formula; method; remark; φ_Bn [eV]; φ_Bp [eV]
Fm-3m Ag(111) on R-3m NaTmS2(0001); r²SCAN+rVV10 with HSE06 band edges; "this method failed a lab check: a barrier's change between two metals on one substrate; 4f levels left out"; 2.41; 0.754